Simulation summary

| compound | case | theory | remark | E(TS) − E(adsorbed reactants) [eV] | barrier height relative to the separated reactants [eV] | reverse activation energy relative to the adsorbed products [eV] | largest forward energy span between any two states of the reaction profile, including desorption [eV] |
|---|---|---|---|---|---|---|---|
| noncrystalline SiO2 surface with 4.1 OH per 100 Å² | etch step (*O)3SiF + HF(g) + MeOH(g) → (*O)2SiF2 + *OH + CH3OH(g) (HF breaking the Si-O back bond, with MeOH as the proton's relay), at the Si atom initially bonded to one F (1.58 Å) and three O (1.60, 1.61, 1.63 Å), 1.63 Å bond cleaved, 1.45 nm² surface cell | rev-vdW-DF2//r2SCAN+rVV10 | r2SCAN+rVV10 missed its lab check on barriers; one patch of a glass that a learned potential made; one site of one small amorphous model; the reference surface relaxed to a lower form; the surface is metastable, as it has a lower form | 0.67 | -0.65 | 1.34 | 0.71 |